low-density amorphous InGaZnO$_4$ (4.75 g/cm³), In atom (bonded to 5 O; 3.92 Å from the defect) at an O vacancy (charge 0; the missing O was bonded to 2 In, 1 Ga and 1 Zn; nearest metals Zn at 1.8 Å, Ga at 1.9 Å, In at 2.6 Å, In at 2.6 Å and Ga at 3.3 Å) by DFT (r2SCAN) (remark: such values missed their lab check, which had only other elements; a learned potential made the glass; the sign means little, as η is near 1) → ¹¹⁵In quadrupolar coupling constant C_Q -233 MHz, quadrupole asymmetry parameter η 0.98